L10 CrPt by DFT-PBE => formation energy -0.07 eV per atom
Lu2Po2Te in R-3m by HSE06+D3 => formation energy -1.28 eV per atom
Ge1 In1 Sr1 in P6_3/mmc, hexagonal by DFT-r2SCAN => formation energy -0.58 eV per atom
Cs1 O8 Sc1 Se2 in P-3m1, trigonal by DFT-HSE06 => formation energy -1.58 eV per atom
Cu3 O8 Pb2 Sm1 Sr2 in P4/mmm, tetragonal by DFT-r2SCAN => formation energy -1.91 eV per atom
As2 F7 Na1 in Pmmn, orthorhombic by r2SCAN+rVV10 => formation energy -2.41 eV per atom
potassium tin iodide in P4/mbm, tetragonal by r2SCAN+rVV10 => formation energy -0.95 eV per atom
potassium tetrafluoroiodate in P4/mbm, tetragonal by PBE0 => formation energy -1.95 eV per atom